HISS run on substitutional fluorine impurity (F_O) in low-density (4.75 g cm⁻³) amorphous InGaZnO4, at an O site originally bonded to Ga at 1.80 Å, Zn at 1.91 Å, Zn at 2.10 Å, Fermi level at the conduction band minimum, against ½F2 and ½O2 (remark: a learned potential made the glass; not checked against measurements; one site in one model) finished: formation energy (charge +1) = -0.30 eV, formation energy (charge -1) = 0.26 eV
RPBE run on Σ7(321)[-111] symmetric tilt GB of CsCl-type NiAl with S replacing Ni, 1.09 solute atoms per nm² (remark: not checked against measurements) finished: segregation energy from the same sort of site in bulk NiAl (negative if bound) (most stable site) = -1.36 eV
transition-state theory on rev-vdW-DF2//r²SCAN+rVV10 run on H-covered Si0.5Ge0.5(100)-(2×1) in which both atoms of every dimer carry one H each, reaction Ge-H* + GeH4 → Ge-GeH3* + H2, 1.22 nm² cell, gas at 10 Pa (remark: this method missed its lab check on sticking probabilities; one random arrangement of the alloy) finished: Arrhenius activation energy of the reaction from the adsorbed state (250 °C) = 1.77 eV, log10 of the rate constant of the reaction from the adsorbed state in s⁻¹ (250 °C) = -4.8, log10 of the reverse rate constant in s⁻¹ (250 °C) = -11.8, log10 of the reaction probability per collision (250 °C) = -17.9
RPBE ΔSCF on r²SCAN+rVV10 geometries run on Ir(111)-(2×2)-O (θ = 1/4, fcc sites), Si atom (in SiH; bonded to H, and to O and 3 Ir of the surface; one of 2 alike) of reacted Si2H6 (split into HOSi (with O from the slab, on Ir), 4 × H (on Ir) and SiH (on Ir and O)), coverage 0.98 per nm² (remark: not checked against measurements; other products may be lower) finished: core-level Si 2p3/2 binding-energy shift (relative to Si bonded to 3 H and Si in gaseous Si2H6, after adding the adsorbate-free surface's work function) = -0.52 eV
rev-vdW-DF2 run on reaction NH3* → NH2* + H* on Ru(0001) precovered with 1.3 dmpd per nm², 1.59 nm² cell, dmpd: 2,4-dimethylpentadienyl (remark: this method missed its lab check on clean surfaces' barriers) finished: activation barrier from the adsorbed reactant = 1.09 eV, reverse activation barrier from the separately adsorbed products = 1.41 eV
transition-state theory on ωB97M-V//r²SCAN+rVV10 run on amorphous HfO2 with 6.7 OH per nm², tricarbonyl(trimethylenemethane)ruthenium adsorbed on a full inhibitor layer of acetylacetone (enol) (bound by Hacac + OH* → C5H7O2* + H2O; 3.3 per nm²), less one molecule per cell,, 1.19 nm² cell (remark: not checked against measurements; one patch of a glass that a learned potential made; with estimated vibrations) finished: log10 of the rate constant of molecular desorption in s⁻¹ (150 °C) = 12.0
LC-ωPBE-D3(BJ)/SMD//B3LYP-D4 run on the aqueous cleavage of the In-O bond of In(OH)2(H2O)-OGa(OH)2(H2O) (a cluster model of an oxide of In, Ga, Zn or Sn, such as IGZO or ITO) by HF2⁻, 3 further explicit waters, etchant at 1 mol/L, a path on which the metal first binds the new group (remark: this method missed its lab check; includes the metal's uptake of water; the metal may hold too few waters; forms with a further bridge, which can be much lower, were left out) finished: Gibbs energy of the reactant complex relative to the separated reactants (25 °C) = -50.5 kJ/mol, Gibbs energy of the first transition state relative to the separated reactants (In-F forms and In-O breaks, 25 °C) = -16.8 kJ/mol, Gibbs energy of the first intermediate relative to the separated reactants (with the bond whole and a new group other than water on the metal, 25 °C) = -63.7 kJ/mol, Gibbs energy of the second transition state relative to the separated reactants (In-F forms, 25 °C) = -30.5 kJ/mol, Gibbs energy of the second intermediate relative to the separated reactants (with the bond whole and a new group other than water on the metal, 25 °C) = -70.9 kJ/mol, Gibbs energy of the third transition state relative to the separated reactants (In-O breaks, 25 °C) = -29.0 kJ/mol
r2SCAN meta-GGA run on a-In–Ga–Zn–O with cation ratio In:Ga:Zn = 1:1:4, H atom (neighbours Zn at 1.64 Å (which has 3 O), Zn at 1.73 Å (4 O); nearest O at 2.68 and 2.73 Å) at an O vacancy holding one H (charge 0; as H on metal; the missing O was bonded to 4 Zn; nearest metals Zn at 1.5 Å, Zn at 2.3 Å, Zn at 2.9 Å, Zn at 3.1 Å and Zn at 3.2 Å) (remark: a learned potential made the glass; it may ionize in a larger cell; this form is never the stable one in HSE06) finished: net s spin on the atom (in its PAW sphere) = 0.006 electrons
PBEsol on rescaled r²SCAN geometries run on cubic rhodium aluminide (Pm-3m), isolated [111] nanowire with a diameter of 0.96 nm, made, 28 atoms per repeat, as Al14Rh14 (remark: not checked against measurements) finished: excess energy over the bulk crystal (0 K) = 0.848 eV/atom, excess energy per nominal surface area (0 K) = 2.47 J/m²
LAK on r²SCAN geometries run on a-In–Ga–Zn–O with cation ratio In:Ga:Zn = 2:1:1, H atom (neighbours Zn at 1.64 Å (which has 2 O), In at 1.89 Å (5 O); nearest O at 2.50 and 2.60 Å; H at 2.25 Å) at an O vacancy holding two H (charge 0; as two H on metals; the missing O was bonded to 1 In, 1 Ga and 1 Zn; nearest metals Zn at 1.5 Å, Ga at 2.0 Å, In at 2.2 Å, Ga at 2.8 Å and Zn at 3.7 Å) (remark: such values missed their lab check, which had only other elements; a learned potential made the glass) finished: quadrupole coupling C_Q of ²H = 0.048 MHz, field-gradient asymmetry η = 0.71
harmonic transition-state theory on r²SCAN+rVV10//rev-vdW-DF2 run on CHNH2(ads) → CNH2(ads) + H(ads) on Ni-terminated δ-Ni2Si(100) (axes b < a < c) (remark: the same calculation in rev-vdW-DF2 missed its lab check on barriers) finished: log10 of the forward rate constant in s⁻¹ (200 °C) = 6.7, log10 of the forward rate constant in s⁻¹ (300 °C) = 8.0, log10 of the forward rate constant in s⁻¹ (400 °C) = 9.0, log10 of the backward rate constant in s⁻¹ (300 °C, per site at unit coverages) = 9.3
B2GP-PLYP-D3(BJ)//ωB97X-D3(BJ) run on gas-phase dissociation ZnMe(OMe) → Zn(OMe) + CH3 (remark: not checked against measurements) finished: bond dissociation energy at 0 K = 3.15 eV